Computed values

Calculations on an In atom (bonded to 6 O at 2.08 to 2.35 Å) in amorphous InGaZnO4 (cooled at 270 K/ps) (defect-free, quenched sample 2) with r2SCAN (remark: such values missed their lab check, which had only other elements; a learned potential made the glass) yield a ¹¹⁵In quadrupole coupling C_Q (eQV_zz/h) of 115 MHz and a η (EFG) of 0.87.